formula	space group	theory	result
In3Ga3As2Bi4	Pmm2	PET-OMAD-S (machine-learned potential)	VRH shear modulus G 17.43 GPa; VRH Young's modulus 46.00 GPa; Voigt-Reuss-Hill Poisson ratio ν_VRH 0.320; longitudinal sound velocity v_l (polycrystalline) 3.113 km/s; polycrystalline transverse sound velocity 1.602 km/s; Debye temperature from elastic constants 169.4 K
ordered CdS0.25Te0.75	No. 31	SevenNet-l3i5 (machine-learned potential)	VRH shear modulus G 12.55 GPa; VRH Young's modulus 33.87 GPa; highest Gamma-point phonon wavenumber of the calculated cell 235.8 cm-1; Voigt-Reuss-Hill Poisson ratio ν_VRH 0.349; longitudinal sound velocity v_l (polycrystalline) 3.189 km/s; polycrystalline transverse sound velocity 1.534 km/s